| Formula | Space group | System | Theory | Remark | Result |
|---|---|---|---|---|---|
| CoSi2(111) (bare, Si-Co-Si termination) | - | N atom (bonded to 3 H, and to Si of the surface) of intact adsorbed NH3, adsorbate coverage of 0.91 per nm² | PBEsol ΔSCF on r2SCAN+rVV10 geometries | not checked against measurements | N 1s chemical shift from nitrogen bonded to 3 H in the free NH3 molecule, vacuum-referenced by adding the adsorbate-free surface's work function 0.85 eV |
| C | Fd-3m | interstitial N, charge -1, atom: N with 3 C at 1.27 to 1.38 Å, part of the defect | r2SCAN ΔSCF | such values missed their lab check | N 1s XPS chemical shift vs. N on the C site (q = +1) -6.37 eV; N 1s BE shift due to initial-state effects, relative to the N-on-C defect at q = +1 -7.36 eV; final-state contribution to the N 1s core-level shift relative to N on the C site in charge state +1 0.99 eV |
| BN | F-43m | vacancy of N next to interstitial H, charge 0, atom: N with 4 B at 1.52 to 1.56 Å, 2.1 Å from the defect | PBEsol ΔSCF on r2SCAN geometries | such values missed their lab check | binding-energy shift of the N 1s photoemission peak from its position in the defect-free material -0.25 eV |
| sinoite (disilicon dinitride oxide) | - | N–vacancy complex (N_O–V_O), charge -1, atom: N with 2 Si at 1.62 Å, part of the defect | r2SCAN ΔSCF | such values missed their lab check | binding-energy shift of the N 1s photoemission peak from its position in the defect-free material -3.34 eV; initial-state N 1s binding-energy shift with respect to the pristine crystal -2.96 eV; final-state contribution to the N 1s core-level shift relative to the perfect crystal -0.38 eV |
| amorphous HfO2 bearing 6.7 OH groups per square nanometer | - | N atom (bonded to 2 C and Zr; one of 2 alike) of intact adsorbed ZrCp(NMe2)3, adsorbate coverage of 0.84 per nm² | r2SCAN ΔSCF on r2SCAN+rVV10 geometries | not checked against measurements; one small patch, and a learned potential made the glass; a bond of the surface opens | N 1s BE shift vs. N bonded to 2 C and Zr in ZrCp(NMe2)3(g) -0.63 eV; initial-state part of the N 1s shift (relative to N bonded to 2 C and Zr in gaseous ZrCp(NMe2)3) 0.19 eV; final-state (screening) part of the N 1s shift (relative to N bonded to 2 C and Zr in gaseous ZrCp(NMe2)3) -0.82 eV |
| hydroxylated β-Ga2O3(010), with 5.8 terminal OH and 5.8 bridging OH per nm² | - | N atom (in C9H24HfN3; bonded to 2 C and Hf; one of 3 alike) of the adsorbed product of the step O-H* + Hf(NEtMe)4 → O-Hf(NEtMe)3* + HNEtMe, coverage 0.73 per nm² | PBEsol ΔSCF on r2SCAN+rVV10 geometries | not checked against measurements; the product may have lower forms | change in N 1s binding energy from its value for N bonded to 2 C and one Hf in tetrakis(ethylmethylamido)hafnium(IV) vapour -1.03 eV |
| wurtzite GaN | P63mc | B on Ga's site next to a vacancy of N, charge +3, atom: N with 1 B at 1.52 Å and 3 Ga at 2.03 to 2.06 Å, 1.5 Å from the defect | r2SCAN ΔSCF | such values missed their lab check | binding-energy shift of the N 1s photoemission peak from its position in the defect-free material 1.57 eV; initial-state N 1s binding-energy shift with respect to the pristine crystal 1.53 eV; final-state contribution to the N 1s core-level shift relative to the perfect crystal 0.04 eV |
| beta-Si3N4 | P63/m | C on Si's site next to Ge on Si's site, charge -2, atom: N with 1 C at 1.48 Å, 1 Si at 1.72 Å and 1 Ge at 1.86 Å, 1.5 Å from the defect | r2SCAN ΔSCF | such values missed their lab check | N 1s binding energy shift with respect to the corresponding site in the pristine bulk -0.82 eV; N 1s core-level binding energy shift relative to the average over N sites in the perfect crystal -0.72 eV; initial-state term of ΔEB(N 1s) (defective minus perfect crystal, same site) -0.47 eV; core-hole screening component of the nitrogen 1s XPS chemical shift vs. the same crystallographic site in the defect-free crystal -0.35 eV |
| silanol-terminated α-quartz SiO2(0001) slab (geminal SiOH: 9.7 nm⁻²) | - | N atom (in C12H33N4Zr; bonded to 2 C and Zr; one of 3 alike) of reacted Zr(NEtMe)4 (turned into C12H33N4Zr (with H from the slab, on O)), adsorbate coverage of 0.70 per nm² | PBEsol ΔSCF on r2SCAN+rVV10 geometries | not checked against measurements; other products may be lower | shift in nitrogen 1s binding energy from that of nitrogen bonded to 2 C and Zr in gaseous tetrakis(ethylmethylamino)zirconium -0.07 eV |
| Ru(0001), with a quarter layer of O in hcp hollows (2×2) | - | N atom (bonded to 3 Si) of intact adsorbed trisilylamine, coverage 0.99 per nm² | PBEsol ΔSCF on r2SCAN+rVV10 geometries | not checked against measurements; at best metastable, as a reacted form is lower | N 1s chemical shift from nitrogen bonded to 3 Si in the free SiH3(NSi2H6) molecule, vacuum-referenced by adding the adsorbate-free surface's work function -0.72 eV |
| Al2O3/Al0.25Ga0.75N(0001) | - | N atom (bonded to 3 Al at 1.91 to 1.95 Å and 1 Ga at 1.97 Å; 3.5 Å into the Al0.25Ga0.75N from the interface at the N face (000-1) of Al0.25Ga0.75N) in a stack | HSE06 ΔSCF | atoms' shifts narrowly missed their lab check; one small model of the interface; the glass has partly ordered | N 1s core-electron binding energy shift (ΔCEBE), with the Al0.25Ga0.75N interior average set to zero -0.08 eV |
| F-terminated amorphous Al2O3 (7.2 F nm⁻²) | - | N atom (bonded to N) of intact adsorbed N2O, adsorbate coverage of 0.90 per nm² | HSE06 ΔSCF on r2SCAN+rVV10 geometries | not checked against measurements; one small patch, and a learned potential made the glass; the surface is metastable, as it has a lower form; less sure, as electrons probably drifted into a level that the hole pulls down | N 1s binding energy minus that of N bonded to N in gaseous N2O 1.00 eV |